crystal  space group  method  calculated band gap [eV]
tetragonal In₂CuSc₃  P4/mmm  DFT (PBEsol)  0.00